{"compound": "Pt₂SeS₂Te", "space_group": "P1", "method": "MACE-MPA-0 (machine-learned potential)", "remark": "doubtful: it includes the strain energy of another functional's geometry", "Pt₂Se₃Te–Pt₂S₃Te mixing energy (Cm endmembers as reference) [meV atom⁻¹]": 19.64}